{"formula": "tetragonal ordered Sr₀.₇₅Ca₀.₂₅Br₂", "sg": "I4/mmm, No. 139", "case": "under uniaxial strain of +3% in the [001] direction", "xc": "GW (G₀W₀@r2SCAN)", "theoretical energy band gap [eV]": 6.06}
{"formula": "hexagonal TiWAl", "sg": "P6₃/mmc, No. 194", "xc": "LDA", "cell volume per atom [Å^3/atom]": 14.9}
{"formula": "tetragonal BaMg₄Ga₂Si", "sg": "P4/mmm, No. 123", "xc": "HSE", "remark": "without LO-TO splitting", "maximum zone-center phonon frequency (no LO-TO splitting) [1/cm]": 284}
{"formula": "tetragonal CeAgO", "sg": "P4/nmm, No. 129", "xc": "MACE-MPA-0 (machine-learned potential)", "cell volume per atom [Å^3/atom]": 20.3}
{"formula": "rhombohedral Zr₂Mo₃Ir", "sg": "R3̄m, No. 166", "xc": "HSE", "mean density of states in a window of roughly ±0.2 eV centred on EF [states/eV per atom]": 0.617}
{"formula": "tetragonal Zr₂As", "sg": "I4/mmm, No. 139", "xc": "HSE", "remark": "without LO-TO splitting", "maximum zone-center phonon frequency (no LO-TO splitting) [1/cm]": 291}
{"formula": "hexagonal ZrPdGa", "sg": "P6̄m2, No. 187", "xc": "SG4", "cell volume per atom [Å^3/atom]": 16.8}
{"formula": "Mg3Hg2Te5", "sg": "R3m", "case": "at 1 GPa", "xc": "HSE", "cell volume per atom [Å^3/atom]": 33.5}